Simulation summary

| compound | system | functional | remark | result |
|---|---|---|---|---|
| CoAl-on-CoAl(110) thermal ALD (Al/Co-terminated starting surface, CoCl₂ pulse then Al(C₂H₅)₃ pulse) | doses: 10 Pa for 2 s then 100 Pa for 10 s, with 5 s purges | a mean-field microkinetic model on r2SCAN+rVV10//rev-vdW-DF2 (worse than guessing on published processes) | this model missed its lab check; growth from the precursor alone may be false; the slab's lower magnetic state isn't used; self-limited growth, off the film's composition, with solid C favoured | net Al gain per ALD cycle at a substrate temperature of 100 °C 0.0069 atoms/nm²; net Co gain per ALD cycle at a substrate temperature of 100 °C 7.4 atoms/nm² |
| thermal ALD of Al3Ta on Al-terminated Al3Ta(110) from Ta((CH3)3CN)(N(CH3)2)3, then AlCl3, then H2 | doses: 10 Pa for 2 s then 100 Pa for 10 s then 100 Pa for 10 s, with 5 s purges | a mean-field microkinetic model on optB88-vdW//rev-vdW-DF2 (worse than guessing on published processes) | this model missed its lab check; growth from the precursor alone may be false; the model has no sink for the precursor's carbon, so any that stays limits growth; some by-products' volatility is assumed; saturation is unsure, as dense layers rebuild the surface; no growth of Al3Ta, with solid TaC favoured; that may be false, as this functional puts deposition too far uphill; not yet steady | net Al gain per ALD cycle at a substrate temperature of 300 °C 0.00 atoms/nm²; net Ta gain per ALD cycle at a substrate temperature of 300 °C 0.056 atoms/nm² |
| thermal ALD of Al3Ti on Al-terminated Al3Ti(110) from TiBr4, then Al(CH3CH(CH2)CH3)3 | doses: 10 Pa for 2 s then 100 Pa for 10 s, with 5 s purges | a mean-field microkinetic model on RPBE//rev-vdW-DF2 (worse than guessing on published processes) | this model missed its lab check; no growth of Al3Ti; that may be false, as this functional puts deposition too far uphill; not yet steady | net Al gain per ALD cycle at a substrate temperature of 100 °C -0.055 atoms/nm²; net Ti gain per ALD cycle at a substrate temperature of 100 °C 0.00 atoms/nm² |
| thermal ALD of RuAl on Al-terminated RuAl(100) from Ru(acac)3, then Al(CH3CH(CH2)CH3)3 | doses: 10 Pa for 2 s then 100 Pa for 10 s, with 5 s purges, acac: acetylacetonate | a mean-field microkinetic model on rev-vdW-DF2 (worse than guessing on published processes) | this model missed its lab check; the model has no sink for the precursor's carbon, so any that stays limits growth; saturation is unsure, as dense layers rebuild the surface; the cycles deposit an excess of the co-reactant's metal, off the film's composition; the amount may depend on the film's assumed reach; the co-reactant alone keeps depositing its own metal | net Al gain per ALD cycle at a substrate temperature of 400 °C 6.8e+06 atoms/nm²; net Ru gain per ALD cycle at a substrate temperature of 400 °C 3.9 atoms/nm² |
| thermal ALD of CuAl2 on Al-terminated θ-CuAl2(001) from Cu(P(CH3)3)Cp, then Al(CH3)2Cl, then H2 | doses: 10 Pa for 2 s then 100 Pa for 10 s then 100 Pa for 10 s, with 5 s purges | a mean-field microkinetic model on optB88-vdW//rev-vdW-DF2 (worse than guessing on published processes) | this model missed its lab check; the precursor already loosens a ligand as it lands; the model has no sink for the precursor's carbon, so any that stays limits growth; saturation is unsure, as dense layers rebuild the surface; no growth of CuAl2, with solid C favoured; that may be false, as this functional puts deposition too far uphill | net Al gain per ALD cycle at a substrate temperature of 100 °C 0.00 atoms/nm²; net Cu gain per ALD cycle at a substrate temperature of 100 °C 0.052 atoms/nm² |
| [RhCl(PF₃)₂]2/Al(CH₃)₃/H₂ thermal ALD process for RhAl on Al/Rh-terminated RhAl(110) | doses: 10 Pa for 2 s then 100 Pa for 10 s then 100 Pa for 10 s, with 5 s purges | a mean-field microkinetic model on RPBE//rev-vdW-DF2 (worse than guessing on published processes) | this model missed its lab check; growth from the precursor alone may be false; self-limited growth, off the film's composition; the amount may depend on the film's assumed reach | net Al gain per ALD cycle at a substrate temperature of 400 °C 8.5 atoms/nm²; net Rh gain per ALD cycle at a substrate temperature of 400 °C 20 atoms/nm² |
| thermal ALD of TiAl on Al-terminated γ-TiAl(110) from Ti(CH3CH(CH3)O)4, then AlCl3, then H2 | doses: 10 Pa for 2 s then 100 Pa for 10 s then 100 Pa for 10 s, with 5 s purges | a mean-field microkinetic model on rev-vdW-DF2 (worse than guessing on published processes) | this model missed its lab check; the model has no sink for the precursor's carbon, so any that stays limits growth; saturation is unsure, as dense layers rebuild the surface; etching, with solid Al2O3 favoured; that may be false, as this functional puts deposition too far uphill | net Al gain per ALD cycle at a substrate temperature of 300 °C -1.6 atoms/nm²; net Ti gain per ALD cycle at a substrate temperature of 300 °C -1.6 atoms/nm² |
| three-step thermal ALD of IrAl with IrF₆, Al(CH₃)₃ and H₂ pulses, in that order, on IrAl(110) with mixed Al–Ir termination | doses: 10 Pa for 2 s then 100 Pa for 10 s then 100 Pa for 10 s, with 5 s purges | a mean-field microkinetic model on rev-vdW-DF2 (worse than guessing on published processes) | this model missed its lab check; some by-products' volatility is assumed; saturation is unsure, as dense layers rebuild the surface; by-products leave only because the model's crowding weakens their binding; self-limited growth, off the film's composition, with solid AlF3 favoured | net Al gain per ALD cycle at a substrate temperature of 300 °C 0.00 atoms/nm²; net Ir gain per ALD cycle at a substrate temperature of 300 °C 0.55 atoms/nm² |
| thermal ALD of Al3Sc on Al/Sc-terminated Al3Sc(111) from ScCl3, then Al(CH3)3, then H2 | doses: 10 Pa for 2 s then 100 Pa for 10 s then 100 Pa for 10 s, with 5 s purges | a mean-field microkinetic model on rev-vdW-DF2 (worse than guessing on published processes) | this model missed its lab check; saturation is unsure, as dense layers rebuild the surface; no growth of Al3Sc, with solid C favoured; that may be false, as this functional puts deposition too far uphill; not yet steady; growth may be false, as a reactant would probably just condense | net Al gain per ALD cycle at a substrate temperature of 100 °C 0.39 atoms/nm²; net Sc gain per ALD cycle at a substrate temperature of 100 °C 0.00 atoms/nm²; net Al gain per ALD cycle at a substrate temperature of 200 °C 0.00 atoms/nm²; net Sc gain per ALD cycle at a substrate temperature of 200 °C 0.00 atoms/nm² |
| NiAl thermal ALD on Al/Ni-terminated NiAl(110) using Ni(allyl)Cp followed by Al(CH₃)₃ | doses: 10 Pa for 2 s then 100 Pa for 10 s, with 5 s purges | a mean-field microkinetic model on rev-vdW-DF2 (worse than guessing on published processes) | this model missed its lab check; the model has no sink for the precursor's carbon, so any that stays limits growth; no growth of NiAl, with solid C favoured; that may be false, as this functional puts deposition too far uphill | net Al gain per ALD cycle at a substrate temperature of 100 °C 0.00 atoms/nm²; net Ni gain per ALD cycle at a substrate temperature of 100 °C 0.00 atoms/nm² |